Simulation summary

formula, space group, case, functional, remark, result, experiment
Rh3In4, #65, -, OFR2, -, DOS within ~0.2 eV of EF 0.474 states/eV per atom, -
BeSe, #136, "+2% uniaxial strain along [001], other dimensions held", r2SCAN, -, mean nearest-neighbor separation 2.240 Å; shortest bond length from Se to its first coordination sphere 2.240 Å; maximum distance from Se to its first-shell neighbors 2.271 Å, -
Rb2MgCdF6, #225, +0.75% biaxial strain in the (001) plane, vdW-DF-C09, -, cell volume per atom 15.4 Å³/atom, -
LiMoOsAl, #216, -, WC, -, cell volume per atom 13.8 Å³/atom, -
BaReN3, #63, on the lattice of BaMnN3, r2SCAN, without LO-TO splitting, highest phonon wavenumber at q = 0 (without LO–TO splitting) 1350 cm-1, -
Hf2Si3C5, #119, -, PBEsol, -, DOS within ~0.2 eV of EF 0.091 states/eV per atom; Hill shear modulus 56.70 GPa; Hill Young's modulus EH 154.5 GPa; elastic constant C11 365.4 GPa; elastic constant C12 47.71 GPa; elastic constant C13 136.4 GPa, -
SnCl2, #19, on the lattice of GeCl2, rVV10, -, wavenumber of the lowest-lying optical phonon at the Brillouin zone centre (negative if imaginary) 37.64 cm-1, -
PdAl2, Fm-3m, +2.4% biaxial strain in the (001) plane, HSE06, -, cell volume per atom 17.5 Å³/atom, -
Sc2Zr3Zn2, #160, -, PBEsol, -, theoretical bandgap 0.00 eV, -
CrGe4, #229, -, PBEsol, -, formation energy from the elements 0.18 eV atom⁻¹, -
GaAlS2Se, #8, -1.2% uniaxial strain along [010], HSE06, -, theoretical lowest direct band-gap energy E_dir 3.148 eV, -
SrGaB2O6, R-3, -, r2SCAN, without LO-TO splitting, highest phonon wavenumber at q = 0 (without LO–TO splitting) 1238 cm-1, -
W3Al5, #47, on the lattice of Nb3Al5, TM, -, DOS within ~0.2 eV of EF 0.707 states/eV per atom, -
YPtAg, Cmcm, -, HSE06, -, DOS within ~0.2 eV of EF 0.378 states/eV per atom, -
CoNi3Cu2, #156, -, HSE06, doubtful, formation energy from the elements -0.04 eV atom⁻¹, -
Y4Te3Se2S2, #5, -, MACE-MPA-0 (machine-learned potential), -, highest zone-center phonon frequency of the computed cell 243.2 cm-1, -
zinc-blende CaO, -, -, HSE06, -, theoretical lowest direct band-gap energy E_dir 5.368 eV, "CaO (phase not stated): smallest direct gap = 6.93 eV (85 K, from exciton states)"
KSrSb, #129, -, rVV10, doubtful, mh* (harmonic average over directions) 1.305 m₀, -
Ag2CrInO4, #12, -, HSE06, not the ground state, maximum atom-resolved spin moment 2.895 μB, -
Zr3S5Te, #156, -, HSE06+D3(BJ), -, theoretical bandgap 0.00 eV, -
SnHf3CGe3, P3m1, on the lattice of SnPb3CGe3, TPSS, -, DOS within ~0.2 eV of EF 0.269 states/eV per atom, -
Sr3Ga3Ge2SbO14, P321, "+3% biaxial strain in the (0001) plane, other dimensions held", r2SCAN, without LO-TO splitting, highest phonon wavenumber at q = 0 (without LO–TO splitting) 801 cm-1, -
MoPt3Al2, P4/mmm, -, HSE12s, -, theoretical bandgap 0.00 eV, -
Ba2Cd6BiSb, #38, -, PBEsol, -, DOS within ~0.2 eV of EF 0.227 states/eV per atom; Hill shear modulus 18.25 GPa; Hill Young's modulus EH 47.82 GPa; ν_VRH 0.310; longitudinal wave velocity of the polycrystalline aggregate 2.984 km s⁻¹; vt (polycrystal) 1.566 km s⁻¹, -